Calculated properties

RuO4 adsorbed on a full inhibitor layer of trimethoxy(propyl)silane (bound by Si(nPr)(OMe)3 + H* → SiC5H13O2* + CH4O; 2.8 per nm²), less one molecule per cell, on a-SiO2 (4.1 OH/nm²) (slab cell with a surface area of 1.45 nm²) was studied in HSE06-D3(BJ)//r²SCAN+rVV10 (remark: not checked against measurements; one patch of a glass that a learned potential made; the slab has a lower form), where its molecular adsorption energy (negative if bound) equals -0.69 eV.